First-principles data

According to r2SCAN+rVV10, for its lowest face, Sr2Ni2GeN [Immm] has a surface energy of 0.85 J/m2 and a work function of 2.53 eV.
According to r2SCAN+rVV10, Ba5YO6 [C2/m, No. 12] has a particle elongation (Gibbs–Wulff construction) of 1.03, a flatness of the equilibrium crystal habit of 1.09, a percentage area of the main crystallographic form in the equilibrium habit of 58 %, an average surface energy of the equilibrium crystal shape of 0.56 J/m2, a formation energy of a 5 nm nanoparticle of -2.839 eV/atom and a Wulff crystal sphericity of 0.86.
At the RPBE level, a (010) slab of GeAsSe [P2221, No. 17] shows a RPBE ΔE_ads(*O) of 1.66 eV, a RPBE adsorption energy of CO of -0.02 eV and an energy of adsorption of O minus that of CO using the Hammer–Hansen–Nørskov revised PBE (RPBE) functional of 1.68 eV.
At the r2SCAN+rVV10 level, Ti3B3N [Cmcm, No. 63] shows a theoretical density of 4.81 g/cc, a ΔE vs. competing phases of 19 meV atom⁻¹, an atomization energy per atom of 6.82 eV/atom and a DOS at E_F of 0.28 per eV per atom.
At the r2SCAN+rVV10 level, BaAs2P [C2] shows a net magnetic moment μ of 0.00 μ_B/atom.
According to r2SCAN, Cu3InTe4 [P-4m2, No. 115] has a theoretical density of 6.16 g/cc, a ΔE vs. competing phases of 35 meV atom⁻¹, an atomization energy per atom of 3.09 eV/atom and a DOS at E_F of 0.46 per eV per atom.
According to r2SCAN, Ti7Nb8C16Bi [P-1] has a K_0 of 263 GPa.
At the HSE06 level, Mg2Cr3O8 [P63mc, No. 186] shows an atomic volume of 10.3 Å³/atom.
At the r2SCAN level, MnCo2In8 [Cmmm] shows a net magnetic moment μ of 0.00 μ_B/atom.
According to r2SCAN, the (110) surface of Mo3P [C2/m] has a surface energy of 1.73 J/m2.
At the r2SCAN+rVV10 level, LiTaTeO6 [P-421m, No. 113] shows a net magnetic moment μ of 0.00 μ_B/atom.
At the r2SCAN+rVV10 level, Ga3W(NO2)4(NO3)16 [P1, No. 1] shows a theoretical density of 2.68 g/cc, a ΔE vs. competing phases of 53 meV atom⁻¹ and an atomization energy per atom of 3.87 eV/atom.